Calculated properties

At the HISS level, tetragonal PtZn₈ [I4/mmm] shows a calculated band gap of 0.00 eV.
At the HSEsol level, orthorhombic K₂Pd₃Te₄ [Fmmm] shows a calculated band gap of 0.79 eV.
At the HSE03 level, monoclinic CdSe [C2] (remark: doubtful) shows a calculated band gap of 0.76 eV. Experiment gives CdSe (hexagonal, P63mc) a band gap of 1.74 eV.
According to mBEEF, the (11-20) surface of InGa3P3Sb [P3m1] (8.1 Å film) has a calculated band gap of 1.50 eV.
At the DFT (r2SCAN) level, a (100) thin film of Au₃CuIn (about 8 Å thick (on the ordered crystal's own axes)) shows a calculated band gap of 0.00 eV.
According to HISS, tetragonal Nb₄GaSb₂ (101) [I4/mcm] (6.7 Å film) has a calculated band gap of 0.00 eV.
At the hybrid DFT (HSE06) level, Mg2PtAg2Pd [Pm] shows a calculated band gap of 0.00 eV.
At the HSEsol level, a nanosheet of rhombohedral Nb₂W₂O₁₁ [R3̄m] (1 layer) shows a calculated band gap of 3.76 eV.